Simulation summary

Formula  Symmetry  System  Method  Mean radial displacement of the defect's first coordination shell (positive outward) [angstrom]  Greatest distance moved by any host atom [angstrom]
ordered LiTa0.5Nb0.5O3  R3  neutral O-site vacancy (site 2 of 2), 40-site supercell  DFT (PBEsol)  0.054  0.130